Simulation summary

r2SCAN gives face-centred cubic copper (110) surface carrying one hydrogen adatom per surface cell (surface cell area 108 Å²) (remark: not checked against measurements) a k∥-conserving fraction of electron reflection of 0.79 and an electron interband reflection coefficient of 0.00. r²SCAN with semicore states gives a Ga atom (bonded to 6 O at 1.89 to 2.14 Å) in amorphous Ga2O3 (melt-quench model no. 4, without defects) (remark: such values missed their lab check; a learned potential made the glass) a ⁷¹Ga quadrupole coupling constant (C_Q) of -18.4 MHz. ωB97M(2)//PBE0-D3(BJ) predicts that the gas-phase reaction ZnCl(NiPr2) → ZnHCl + iPrN=CMe2 (remark: not checked against measurements) has a ΔH‡_298K for a single step of 168.7 kJ/mol. optB88-vdW//rev-vdW-DF2 gives SiCl3I adsorbed on Ru/Si-terminated CsCl-type RuSi(110) (remark: the same calculation in rev-vdW-DF2 missed its lab check) an adsorption energy (negative values indicate binding) of -0.79 eV and an energy of formation from HCl(g), SiH4(g), HI(g) and H2(g) of -3.88 eV. binary-encounter-Bethe (BEB) theory on Hartree-Fock orbitals with an ωB97M-V threshold gives gaseous WO2(OH)(OtBu) (name: (tert-butoxo)(hydroxo)dioxotungsten) (remark: not checked against measurements; Hartree-Fock's electronic state may differ from DFT's) a Maxwellian electron-impact ionization rate coefficient at T_e = 2 eV of 1.8e-16 m³/s, a Maxwellian electron-impact ionization rate coefficient at T_e = 3 eV of 1.9e-15 m³/s, a Maxwellian electron-impact ionization rate coefficient at T_e = 5 eV of 1.6e-14 m³/s and a Maxwellian electron-impact ionization rate coefficient at T_e = 10 eV of 1e-13 m³/s. r²SCAN+rVV10 gives GaMe3 adsorbed on amorphous Al2O3 with 7.2 F per nm² (molecular adsorption, coverage 0.90 nm⁻²) (remark: one small patch, and a learned potential made the glass; the surface is metastable, as it has a lower form; at best metastable, as a reacted form is lower in r2SCAN+rVV10; a bond of the surface opens) a shortest Ga_ads–O_surf bond distance of 2.16 Å, a shortest C_ads–Al_surf bond distance of 2.09 Å and a largest change in Ga–C bond distance upon adsorption of 0.237 Å. r2SCAN predicts that polar orthorhombic (Pca21) Hf0.5Zr0.5O2 with Mg on 3.12% of the cation sites and W on 3.12% of the cation sites (stress-free, one quasi-random Hf15Zr15MgWO64 cell) (remark: not checked against measurements) has an orientationally averaged ε_∞ of 4.90. r2SCAN predicts that a Ga atom (bonded to 5 O; 3.99 Å from the defect) at interstitial H (charge +1; as a hydroxyl; nearest metals Ga at 2.4 Å, In at 2.6 Å, Zn at 3.2 Å, Zn at 3.4 Å and Ga at 3.8 Å) in low-density non-crystalline InGaZnO4 (mass density 5.24 g/cm³) (remark: not checked against measurements; a learned potential made the glass; the structure isn't a minimum in HSE06; without the cell's charged background, about 0.2 eV higher per unit of positive charge; with the core hole its sign may differ) has a Ga 1s BE shift (initial state only) vs. mean Ga BE of the defect-free film of 0.21 eV and a Ga 1s binding energy shift without final-state effects, relative to the same atom in the absence of the defect of -0.07 eV. optB88-vdW//r²SCAN+rVV10 gives tetrakis(ethylmethylamido)hafnium adsorbed on a full inhibitor layer of butylphosphonic acid (bound by BuPO3H2 + OH* → PC4H10O3* + H2O; 3.3 per nm²) on amorphous HfO2 with 6.7×10¹⁴ OH/cm² (1.19 nm² surface unit cell) (remark: not checked against measurements; one patch of a glass that a learned potential made) an energy of molecular adsorption, with negative values meaning bound of -1.11 eV. rev-vdW-DF2 gives the band of the rock of CH3 bonded to Si (the highest in wavenumber of 3 such; 3 modes per cell) at the reacting site after the step O-H* + SiMe3Cl → O-SiMe3* + HCl on amorphous SiO2 with 4.1 OH per nm² (1.5 nm² cell) (remark: not checked against measurements; one small patch, and a learned potential made the glass; the product may have lower forms) an infrared band strength per cell for out-of-plane polarisation of 51 km/mol. r2SCAN gives S substituting for Sc at the Σ11 (113)[1-10] symmetric tilt grain boundary in L12 Al3Sc (one solute atom per 1.11 nm²) (remark: not checked against measurements; the solute relaxes over 1 Å off that site) an energy of the solute at its most stable segregation site minus that on a substitutional site in bulk Al3Sc of -1.66 eV. rev-vdW-DF2 predicts that the reaction of adsorbed Ti(C2H5)Cl3 with adsorbed H to give adsorbed TiCl3 and adsorbed C2H6 on Al-terminated γ-TiAl(110) (remark: this method missed its lab check; a much lower path may exist) has an activation energy relative to the separately adsorbed reactants of 1.33 eV.